crystal & space group & case & functional & remark & result \\
\hline
hydrogenated amorphous silicon, with 10% H (modelled as H12Si108) & - & reaction Si-H + HCl → Si-Cl + H2 of one molecule with one Si-H bond, at one 1.49 Å bond picked for a low transition state, with the attacked Si bonded to H at 1.49, Si at 2.40, Si at 2.44 and Si at 2.47 Å, and the leaving H to 1 Si & r2SCAN+rVV10 & a learned potential made the glass; some cells of the glass have a lower form & ZPVE contribution to the reactant-complex energy (w.r.t. the infinitely separated molecule and glass) 0.03 eV; zero-point energy correction to the energy of reaction (from the gas-phase molecule and the empty glass, with the by-product released as free gas) -0.08 eV \\
non-crystalline Si₂N₂O with functional groups at areal densities of 1.7 nm⁻² (NH₂), 3.4 nm⁻² (OH) and 3.4 nm⁻² (NH) & - & etch step (*NH)2(*O)SiF + HCl(g) → (*NH)(*O)SiClF + *NH2 (HCl breaking the Si-N back bond), at the Si that starts bonded to F at 1.59, O at 1.64, N at 1.69 and N at 1.71 Å, whose 1.71 Å bond breaks, 1.18 nm² cell & r2SCAN+rVV10 & a proton is already shared or passed in the adsorbed state; one patch of a glass that a learned potential made; one site of one small amorphous model; the saddle covers only a later part of the step; the surface is metastable, as it has a lower form & ΔZPE‡ (relative to the adsorbed state) 0.04 eV \\
wurtzite ZnO & P63mc & Na on Zn's site next to a vacancy of O, net spin 0 μB at charge +1 and 1 μB at charge 0 & r²SCAN & one charge is never the lowest (negative U); one charge would lose its carrier to a band; such energies were too low in their lab check & vertical electron photoionization energy of the defect in charge state 0 0.95 eV; photon energy of vertical emission on hole capture at charge 0, if radiative 0.31 eV \\
Zn_5 on OH-covered monoclinic HfO₂(1̄11) (terminal OH: 2.3 nm⁻², bridging OH: 2.3 nm⁻²) & - & lowest form found, unreacted with the surface & r2SCAN+rVV10 & this method missed its lab check & per-atom dissociation energy of the supported cluster into isolated adatoms 0.28 eV; dissociation energy for loss of one atom as an isolated adatom 0.58 eV; E_form per atom (vs. bulk metal) 0.94 eV; binding energy per atom relative to free atoms (positive = bound) 0.75 eV; energy to split into supported clusters of 3 and 2 atoms 1.05 eV \\
clean Si(100)-p(2×2) asymmetric-dimer surface after addition of 13.5 F/nm² & - & one impact of a neutral 25 eV Ne atom, incident along the normal, aimed at a point 0.1 Å from the highest Si atom, on a line that passes 1.30 Å from F 0.8 Å above the top and 1.50 Å from F 0.6 Å above the top, slab at 0 K & r2SCAN molecular dynamics & one trajectory, not a mean & largest depth attained by Ne along the inward normal from the uppermost host atom (negative above it) -1.06 Å; smallest projectile–F internuclear distance during the collision 1.56 Å; smallest projectile–Si internuclear distance during the collision 1.20 Å; peak recoil kinetic energy of any single Si atom in the slab 8.14 eV; peak recoil kinetic energy of any single F atom in the slab 3.25 eV \\
single-silanol-terminated (101) surface of α-cristobalite SiO₂ with a hydroxyl density of 4.9 nm⁻² & - & etch step (*O)3SiF + HCl(g) + H2O(g) → (*O)2SiClF + *OH + H2O(g) (HCl breaking the Si-O back bond, with H2O as the proton's relay), 1.63 nm² cell & HSE06-D3(BJ)//r2SCAN+rVV10 with a ωB97M-V cluster correction & r2SCAN+rVV10 missed its lab check on barriers; a higher saddle may lie on the way; a proton is already shared or passed in the adsorbed state & activation barrier relative to the adsorbed reactants 1.96 eV \\
antiparallel GaSe-type AlSe/ZrS₂ heterobilayer (AlSe on top) in AbC/BaaB stacking & - & sites lettered from the bottom, anions in capitals, strained to a common lattice & LDA & not checked against measurements & vacuum-aligned VBM (upper-side vacuum) -6.035 eV; conduction band edge with respect to the vacuum level above the slab -5.460 eV \\
zinc monoselenide & - & Sb substituting for Zn, charge +1, no free-carrier scattering, 1e20 defects/cm³ & PBEsol (partly with r2SCAN force constants) + T-matrix and Boltzmann transport & the same calculation in r2SCAN missed its lab check on dopants that give free carriers; from a small supercell, whose images affect the defect strongly & mean inverse phonon lifetime at 0.5 THz from the defect mass difference alone 0.016 ns⁻¹; mean inverse phonon lifetime at 1 THz from the defect mass difference alone 0.51 ns⁻¹; mean inverse phonon lifetime at 1.5 THz from the defect mass difference alone 13 ns⁻¹; mean inverse phonon lifetime at 2 THz from the defect mass difference alone 16 ns⁻¹; mean inverse phonon lifetime at 3 THz from the defect mass difference alone 5.6 ns⁻¹ \\